DFT results

1. mercury diiodate (Hg(IO₃)₂) (space group No. 14): r²SCAN+D4 ρ 6.91 g/cm³, energy relative to competing phases 21 meV/atom
2. NaBeP (space group No. 194): r²SCAN+rVV10 ρ 2.07 g/cm³, energy relative to competing phases -114 meV/atom, energy of cohesion 3.45 eV per atom
3. CsCdP (space group No. 129): r²SCAN+rVV10 ρ 5.26 g/cm³, energy relative to competing phases -77 meV/atom, energy of cohesion 2.38 eV per atom
4. BaP₃ (space group No. 14): r²SCAN+rVV10 ρ 3.83 g/cm³, energy relative to competing phases 12 meV/atom, energy of cohesion 4.05 eV per atom
5. SrSiH₆ (space group No. 148): r²SCAN+rVV10 ρ 2.68 g/cm³, energy relative to competing phases -37 meV/atom, energy of cohesion 2.89 eV per atom
6. LiAuSn (space group No. 194): r²SCAN+rVV10 ρ 9.40 g/cm³, energy relative to competing phases 2 meV/atom, energy of cohesion 3.38 eV per atom, density of states at the Fermi level 0.24 per eV per atom
7. diboron trioxide (B₂O₃) (space group No. 145): r²SCAN+rVV10 ρ 1.95 g/cm³, energy relative to competing phases 48 meV/atom, energy of cohesion 6.76 eV per atom; vs lab value: B2O3 (amorphous): density = 1.83 g/cm³; B2O3 (phase not stated): cohesive energy = 754.43 kcal/mol (single crystal, atomization enthalpy at 298.15 K)
8. TlAlO₂ (space group No. 122): r²SCAN ρ 7.21 g/cm³, energy of cohesion 5.15 eV per atom
9. Mg₃Cd (space group No. 139): r²SCAN ρ 3.56 g/cm³, energy relative to competing phases 25 meV/atom, energy of cohesion 1.60 eV per atom, density of states at the Fermi level 0.38 per eV per atom
10. Rb₂SeI₂Br₄ (space group No. 87): r²SCAN+rVV10 ρ 4.35 g/cm³, energy relative to competing phases 21 meV/atom, energy of cohesion 2.42 eV per atom
11. YSeS (space group No. 129): PBEsol ρ 5.39 g/cm³, density of states at the Fermi level 0.16 per eV per atom
12. Ba2SrCl6 (space group I4/mmm): r²SCAN+rVV10 ρ 3.44 g/cm³, energy relative to competing phases 25 meV/atom, energy of cohesion 4.56 eV per atom
13. Zr₄CoP (space group No. 124): r²SCAN ρ 6.78 g/cm³, energy relative to competing phases 117 meV/atom, energy of cohesion 5.76 eV per atom, density of states at the Fermi level 0.88 per eV per atom
14. Bi₃Te₂Cl₅ (space group No. 143): r²SCAN+rVV10 ρ 5.24 g/cm³, energy relative to competing phases 47 meV/atom, energy of cohesion 2.79 eV per atom
15. ZnMnO3 (space group R-3): r²SCAN+U ρ 5.72 g/cm³, energy relative to competing phases 8 meV/atom
16. Ni₃BeB₄ (space group No. 25): r²SCAN ρ 6.07 g/cm³, energy relative to competing phases 130 meV/atom, energy of cohesion 5.43 eV per atom, density of states at the Fermi level 0.27 per eV per atom
17. PdCuH₂ (space group No. 166): r²SCAN ρ 8.93 g/cm³, energy relative to competing phases 130 meV/atom, energy of cohesion 3.11 eV per atom, density of states at the Fermi level 0.16 per eV per atom
18. YNiSi (space group I41md): r²SCAN ρ 5.39 g/cm³, energy relative to competing phases -23 meV/atom, energy of cohesion 5.32 eV per atom, density of states at the Fermi level 0.63 per eV per atom
19. Nb6NiPd (space group Pm-3): r²SCAN+rVV10 ρ 8.99 g/cm³, energy relative to competing phases 50 meV/atom, energy of cohesion 6.36 eV per atom, density of states at the Fermi level 1.00 per eV per atom
20. LiNbO3-type lithium osmate: r²SCAN ρ 8.33 g/cm³, energy relative to competing phases -35 meV/atom, energy of cohesion 5.16 eV per atom
21. Yb₃Mg (space group No. 221): r²SCAN+rVV10 ρ 7.30 g/cm³, energy of cohesion 2.16 eV per atom, density of states at the Fermi level 1.39 per eV per atom
22. Ca₆PN₃ (space group No. 146): r²SCAN+rVV10 ρ 2.65 g/cm³, energy of cohesion 4.20 eV per atom
23. CsScO₂ (space group No. 194): r²SCAN ρ 5.40 g/cm³, energy relative to competing phases 118 meV/atom, energy of cohesion 5.40 eV per atom
24. BaTl₂Bi₂S₂ (space group No. 166): r²SCAN+rVV10 ρ 7.44 g/cm³, energy relative to competing phases 22 meV/atom, energy of cohesion 3.45 eV per atom
25. GeICl (space group No. 186): r²SCAN+rVV10 ρ 4.32 g/cm³, energy relative to competing phases 55 meV/atom, energy of cohesion 2.86 eV per atom
26. CaGaF₅ (space group No. 15): r²SCAN ρ 3.48 g/cm³, energy relative to competing phases -2 meV/atom, energy of cohesion 4.81 eV per atom
27. disilver tungstate (Ag₂WO₄) (space group No. 157): r²SCAN ρ 8.23 g/cm³, energy relative to competing phases 58 meV/atom, energy of cohesion 4.93 eV per atom; vs lab value: Ag2WO4 (high-temperature, Pnn2): density = 7.88 g/cm³
28. KPd₃P₄ (space group No. 191): r²SCAN ρ 4.53 g/cm³, energy relative to competing phases 103 meV/atom, energy of cohesion 3.78 eV per atom, density of states at the Fermi level 0.35 per eV per atom
29. MgBe2Ta2N4 (space group R-3m): r²SCAN+rVV10 ρ 9.49 g/cm³, energy relative to competing phases 116 meV/atom, energy of cohesion 6.29 eV per atom
30. Ca₂Mg₂Cd (space group No. 139): r²SCAN ρ 2.85 g/cm³, energy relative to competing phases 38 meV/atom, energy of cohesion 1.92 eV per atom, density of states at the Fermi level 0.55 per eV per atom
31. Tl₃Ag₂BiTe₄ (space group No. 12): r²SCAN+rVV10 ρ 8.26 g/cm³, energy relative to competing phases 20 meV/atom, energy of cohesion 2.86 eV per atom
32. KTl₃PbS₃ (space group No. 9): r²SCAN ρ 6.92 g/cm³, energy of cohesion 2.98 eV per atom